{"compound": "amorphous Ga2O3", "system": "O atom (bonded to 3 Ga; to 2 Ga without the defect; 2.72 Å from the defect) at an O vacancy with one H 3.0 Å away (charge -1; as H on metal; the missing O was bonded to 3 Ga; the metals nearest to the vacant site are Ga at 1.5 Å, Ga at 1.8 Å, Ga at 2.3 Å, Ga at 3.2 Å and Ga at 3.5 Å)", "method": "r2SCAN", "remark": "such values missed their lab check; a learned potential made the glass; metals trap two of the electrons", "¹⁷O quadrupolar coupling constant C_Q [MHz]": 4.52, "EFG tensor asymmetry": 0.58}
{"compound": "oxidative addition (OA) saddle point of the gas-phase reaction IrCl3 + SiH2Cl2 → IrH(SiHCl2)Cl3", "system": "step 2 of 2 along the triplet reaction coordinate", "method": "ωB97X-D3(BJ)", "imaginary frequency ν‡ (absolute value) [cm⁻¹]": 444, "overall charge on the first reactant's atoms by Hirshfeld (stockholder) partitioning [e]": -0.20, "integrated spin density on the atoms of reactant 1": 1.86}
{"compound": "NiAl (nickel monoaluminide)", "space_group": "Pm-3m", "system": "vacancy-assisted Ir migration, substituting for Ni, as a complex with a vacant Ni site", "method": "optB86b-vdW on r2SCAN geometries", "remark": "the same calculation in r2SCAN missed its lab check", "diffusion activation energy at constant vacancy concentration [eV]": 3.21}
{"compound": "rearranged form of bare β-Si3N4(0001), after adsorbing 0.7 HF per nm²", "system": "reaction HF(g) → HF(surface, split or whole), 1.50 nm² cell", "method": "rev-vdW-DF2//r2SCAN+rVV10", "remark": "not checked against measurements; its edge-sharing tetrahedra may be unusually reactive", "average reaction energy from zero to this coverage [eV]": -3.98}
{"compound": "germanium-doped anatase TiO2 (I41/amd), 6.25% Ti-site substitution, 1.8×10²¹ cm⁻³", "system": "periodic dopants in the neutral charge state, lattice vectors of the r2SCAN-relaxed undoped host, spin-orbit effects omitted", "method": "LAK on r2SCAN geometries", "remark": "not checked against measurements", "conduction band velocity normalized to the undoped band's at the level one electron per dopant would reach (corrected for the dopant array's band folding)": 0.98, "spectral weight of the unfolded conduction band at the level corresponding to one electron per dopant [%]": 89, "projection of the conduction band onto Ge atoms at the Fermi energy for one electron per dopant atom [%]": 0.0, "wavefunction weight of the undoped conduction band on the replaced atom, at the nominal Fermi level for one electron per impurity atom [%]": 6.0}
{"compound": "bixbyite In2O3", "space_group": "Ia-3", "system": "Mg on In's site next to Mo on In's site, in its lowest form at each charge", "method": "HSE06", "remark": "the supercell may bias an open shell's anisotropy; not checked against measurements", "defect level E(+2/+1) − E_v, hydrostatic strain with ΔV/V₀ = -1.5% [eV]": 1.917, "defect level E(+2/+1) − E_v, hydrostatic strain with ΔV/V₀ = +1.5% [eV]": 1.989, "thermodynamic transition level +2/+1 above the valence band edge for -2% biaxial strain on (001), in the most stable defect orientation [eV]": 1.866, "thermodynamic transition level +2/+1 above the valence band edge for +2% biaxial strain on (001), in the most stable defect orientation [eV]": 1.954, "Fermi level above E_V at which the stable charge state changes between +2 and +1, for the lowest-energy defect orientation at -1% strain under uniaxial stress along [110] [eV]": 1.936, "Fermi level above E_V at which the stable charge state changes between +2 and +1, for the lowest-energy defect orientation at +1% strain under uniaxial stress along [110] [eV]": 1.944}
{"compound": "Si-N bond scission by aqueous H3PO4 in Si(NHSiH3)(NH2)2-NH2 (a model cluster for Si3N4)", "system": "extra explicit waters: 3, etchant: 1 M, mechanism: associative", "method": "r2SCAN-D4/SMD//B3LYP-D4", "remark": "this method missed its lab check; in ωB97M-V/SMD it lies below a neighboring minimum, so is no barrier from that side", "Gibbs free energy of TS2 (2 H transfers) relative to the separated reactants at 25 °C [kJ/mol]": -40.9}
{"compound": "P diffusion along the Σ7 (321)[-111] symmetric tilt grain boundary in fcc Rh", "method": "r2SCAN", "remark": "this method missed its lab check", "energy difference between substitutional P and the most stable state of P there [eV]": 0.05, "energy of substitutional P paired with an Rh-site vacancy, relative to the lowest-energy P state there [eV]": 0.78, "energy of the P interstitial/interstitialcy relative to the lowest-energy P configuration there [eV]": 0.00}
{"compound": "4H-SiC", "space_group": "P63mc", "system": "P on C's site next to Si on C's site, 4H polytype, charge +1, Cs symmetry", "method": "r2SCAN", "mean Si–Si distance (defect Si to 4 neighbours) [angstrom]": 2.144, "total spin magnetic moment [μ_B]": 0}
{"compound": "gallium zinc oxide (amorphous, 1 Ga per 2 Zn)", "system": "Ga atom (bonded to 4 O; 3.21 Å from the defect) at an O vacancy (charge +2; the missing O was bonded to 1 Ga and 2 Zn; nearest metals Zn at 1.9 Å, Ga at 2.2 Å, Zn at 2.6 Å, Ga at 3.2 Å and Ga at 3.9 Å)", "method": "LAK on r2SCAN geometries", "remark": "such values missed their lab check; a learned potential made the glass; includes a lasting rearrangement of the glass", "⁷¹Ga quadrupolar coupling constant C_Q [MHz]": -18.0}
{"compound": "surface reaction Mo(HCl)(NH2)Cl4(ads) → Mo(NH2)Cl4(ads) + HCl(ads) on Mo/N-terminated β-Mo2N(001)", "method": "harmonic transition-state theory on r2SCAN+rVV10//rev-vdW-DF2", "remark": "the same calculation in rev-vdW-DF2 missed its lab check on barriers; may include the slab's own magnetism", "base-10 logarithm of the forward reaction rate constant in s⁻¹ at 200 °C": 12.3, "base-10 logarithm of the forward reaction rate constant in s⁻¹ at 300 °C": 12.4, "base-10 logarithm of the forward reaction rate constant in s⁻¹ at 400 °C": 12.4, "log10(k_rev/s⁻¹) at 300 °C, per site at unit coverages": -4.9}
{"compound": "reactant complex of the gas-phase oxidative addition Ir(Me-amd)(CO)2 + CH3CH2I → Ir(Me-amd)(C2H5)I(CO)2", "system": "singlet; Me-amd: N,N'-dimethylacetamidinate", "method": "PW6B95-D3(BJ)//ωB97X-D3(BJ)", "remark": "not checked against measurements", "298 K enthalpy referenced to the isolated reactants [kJ/mol]": -28.9}
{"compound": "α-quartz silica", "system": "substitutional Ge impurity at the Si site paired with Cu in an interstitial position, charge state +2, total spin 1/2, approximate point group C1", "method": "PBEsol on HSE06 geometries", "combined contribution of all copper atoms to the net spin magnetisation [electrons]": 0.60, "combined contribution of all germanium atoms to the net spin magnetisation [electrons]": 0.00, "combined contribution of all oxygen atoms to the net spin magnetisation [electrons]": 0.39, "combined contribution of all silicon atoms to the net spin magnetisation [electrons]": 0.00}
{"compound": "BiSbTe3", "space_group": "P2/m", "system": "substitutional Co impurity at the Sb site, atomically ordered alloy", "method": "DD-RSH-CAM", "remark": "this charge state isn't settled", "nearest-neighbor Co-Te distance (charge state -1) [angstrom]": 2.84, "cobalt displacement from the lattice site in the -1 charge state [angstrom]": 0.08}
{"compound": "an intermediate of the gas-phase ligand exchange WOF4 + TiCl4 → WOClF3 + TiCl3F", "system": "singlet, with both the old and the new bonds", "method": "ωB97M-V//ωB97X-D3(BJ)", "remark": "not checked against measurements", "298 K enthalpy referenced to the isolated reactants [kJ/mol]": -27.4}
{"compound": "amorphous multicomponent oxide with In, Ga and Zn cations in a mole ratio of 1:1:4", "system": "In atom (bonded to 6 O; 2.48 Å from the defect) at interstitial H (charge +1; as a hydroxyl; nearest metals Zn at 2.4 Å, In at 2.5 Å, Zn at 2.5 Å, In at 2.6 Å and Zn at 2.7 Å)", "method": "r2SCAN", "remark": "not checked against measurements; a learned potential made the glass; includes a lasting rearrangement of the glass; without the cell's charged background, about 0.2 eV higher per unit of positive charge; with the core hole its sign may differ", "initial-state contribution to the In 1s binding energy shift from the average over In atoms in the defect-free film [eV]": 0.06, "initial-state indium 1s core-electron binding energy minus that of the same atom without the defect [eV]": 0.25}
{"compound": "RuSi", "space_group": "Pm-3m", "system": "K migration by the vacancy mechanism, on Ru's site, paired with a vacancy of Ru, rich limits set by the pure elements or spontaneous vacancies, ignoring other compounds", "method": "PBEsol on r2SCAN geometries", "remark": "the same calculation in r2SCAN missed its lab check; may not be converged with the cell's size; an upper bound; diffusion in real samples may be far faster", "Q with thermal equilibrium vacancies (Ru-rich limit) [eV]": 4.51, "Q with thermal equilibrium vacancies (Si-rich limit) [eV]": 3.59}
{"compound": "perovskite polymorph of KNbO3", "system": "(111) film, ε_∥ = +2% (biaxial), Cm, pc axes a ≤ b ≤ c", "method": "LDA", "remark": "the same calculation in r2SCAN+rVV10 missed its lab check; the cell is polar, so this may be a frozen ferroelectric's response; r2SCAN+rVV10 missed a lab check of how strain shifts anatase's soft mode", "soft-mode wavenumber along a [cm⁻¹]": 212, "soft TO mode frequency for E ∥ b [cm⁻¹]": 189, "frequency of the soft mode polarized along c [cm⁻¹]": 189, "soft-mode dielectric strength normalised to the sum over all polar phonons (E ∥ a)": 0.62, "b-axis soft-mode contribution normalized to the b-axis ionic dielectric constant": 0.54, "soft-mode fraction of the ionic dielectric constant along c": 0.54}
{"compound": "fluorine-assisted abstraction HCOOH* + F* → HCOO* + HF* on Ru(0001) precovered with 11.8 F per nm²", "system": "cell cross-section 1.02 nm^2", "method": "rev-vdW-DF2", "remark": "this method missed its lab check on clean surfaces' barriers; only an estimate, as no saddle converged", "activation energy relative to the separately adsorbed reactants [eV]": 1.11}
{"compound": "gallium zinc oxide (amorphous, 1 Ga per 5 Zn)", "system": "O atom (bonded to 4 Zn; 3.07 Å from the defect) (the lower in shift of 2 such) at interstitial H (charge -1; as H on metal; nearest metals Zn at 1.6 Å, Zn at 1.7 Å, Zn at 2.8 Å, Zn at 3.1 Å and Zn at 3.2 Å)", "method": "r2SCAN", "remark": "not checked against measurements; a learned potential made the glass; usually not the lowest form at this charge; includes a lasting rearrangement of the glass; without the cell's charged background, about 0.2 eV higher per unit of positive charge; with the core hole its sign may differ", "initial-state contribution to the O 1s binding energy shift from the average over O atoms in the defect-free film [eV]": -0.27, "initial-state oxygen 1s core-electron binding energy minus that of the same atom without the defect [eV]": -0.03}
{"compound": "Cu (copper)", "space_group": "Fm-3m", "system": "ordered alloy with Ag substituting for 1 of 16 Cu atoms, neutral Cu15Ag cell of space group Im-3m, uniaxial tension along [110], other stress components relaxed", "method": "RPBE", "true tensile stress σ at ε = 10% [GPa]": 3.45}
{"compound": "AlH(CH3)2Cl* → AlH(CH3)Cl* + CH3* on the Al/Cu-terminated θ-CuAl2(101) surface", "method": "optB88-vdW//rev-vdW-DF2", "remark": "this method puts whole depositions too far uphill; a bond is so stretched that an adsorbate may be little more than its pieces", "reaction energy for separately adsorbed reactants and products [eV]": -0.06}
{"compound": "otherwise Cl-covered Si(001)-2×1", "system": "reaction C2H2(g) → C2H2* (addition to dangling bonds; one C atom bonds to each site) at the two atoms of one dimer (bare Si and bare Si), 2.36 nm² cell", "method": "HSE06-D3(BJ)//r2SCAN+rVV10 with a ωB97M-V cluster correction", "remark": "not checked against measurements", "pre-reaction adsorption energy (negative = energetically favorable) [eV]": -0.74, "reaction energy ΔE_r with respect to the isolated reactants [eV]": -3.24}
{"compound": "AlN (aluminum nitride)", "system": "substitutional O impurity at the N site paired with a substitutional O impurity at the N site, charge +1, spin 1/2, about Cs symmetry, nucleus: Al with 4 N at 1.88 to 1.90 Å, 3.12 Å from the atom with the most spin", "method": "r2SCAN on HSE06 geometries", "remark": "this charge is never the stable one; the isotropic part lacks core polarization", "isotropic hyperfine parameter a for ²⁷Al [MHz]": 27.4, "b(²⁷Al) = (A_∥ − A_iso)/2 [MHz]": 1.57}